With HSE03, we obtain for TaGe2 (space group P3_212) a density of states within about 0.4 eV of the Fermi level of 0.280 states/eV per atom. With RPA@r2SCAN, we obtain for BiMg2Li2As (space group P-4m2) (remark: doubtful: it includes the strain energy of another functional's geometry) an energy of mixing from LiMgAs and LiMgBi in the F-43m structure of 29.23 meV/atom. With PBEsol, we obtain for Ru3Nb2Ti (space group P-3m1) a volume of 15.0 Å³/atom. Calculations on a 2D sheet of RhInF6 (space group C2/m) (2 layers) with optB88-vdW yield a calculated smallest direct gap of 1.694 eV.